formula	space group	system	theory	remark	total magnetic moment per atom [μB/atom]
Ta2CrSi2C5	P3m1, No. 156	-	GGA-PBEsol	doubtful	0.02
TiFe4Zn	F-43m	+1.6% biaxial strain in the (110) plane, other dimensions held	r²SCAN	doubtful	1.14
Fe3Pt2PdNi6	Pmm2, No. 25	-	vdW-DF-cx	-	1.14
Fe4Co4N	I4/mmm, No. 139	+3.6% shear, axes [110] and [001]	LDA	-	1.71
Hg2Mn6S7Se	P3m1	-	HSE	not the ground state	1.88
SrMnHgGa2	P4/mmm, No. 123	-	r²SCAN	-	0.31
Fe5Co2	C2/m, No. 12	-	r²SCAN	-	2.41
Fe3Pt12Al	P4/mmm	+0.75% biaxial strain in the (001) plane	HSE	-	0.42
Ni8N	Fm-3m	-	rMS-RPBEl	-	0.36
FeCo6Ga3	P21/m	+3% uniaxial strain along [100], other dimensions held	HSE	-	1.24
FeCo4In5	P4/mmm, No. 123	-	r²SCAN	-	0.58
FePt2Ni	P4/mmm	+0.75% biaxial strain in the (001) plane	rMS-RPBEl	-	1.26
TaW2Mo3Co7	R3m, No. 160	-	v2-sregTM	-	0.21
NaCl-type PuBi	-	-	GGA-PBEsol	-	2.52
HfZr3Co4Pd4In4	P-43m, No. 215	with the lattice vectors of HfZr3Co4Ni4In4	GGA-PBEsol	-	0.17
FeSbO4	I41/a, No. 88	P = 6 GPa	r²SCAN	-	0.83